compound; symmetry; case; functional; calculated Eg [eV]
PbAl2ZrO6(10-10); P-3m1; 9.0 Å film; PBEsol; 1.5
TiCo2Al2; -; (100) slab, about 11 Å thick, with Ru for the outermost Al; PBEsol; 0.0
BaCdOS(11-20); P63mc; 10.4 Å film; PBEsol+D3; 2.1
In7GaSe8; Cm; -; HSE12s+SOC; 1.2
IrPdCo2Si2; P4mm; -; HSE06; 0.0
Ag4SnSe5(001); I4/m; 8.2 Å film; PBEsol; 0.0
BaSrMgAs2(100); Cmc21; 6.8 Å film; HSE06; 0.8
Fe3Si4(010); C2/m; 9.0 Å film; HISS; 0.0
YS; -; (001) slab, about 11 Å thick, with Mn for the outermost Y; HSE12s; 0.0
alpha-TiAu(100); -; 8.3 Å film; HISS; 0.0
SbP5(001); P21/m; 16.3 Å film; SG4; 0.0
Yb2Co3NiSi4; C222; -; PBEsol; 0.0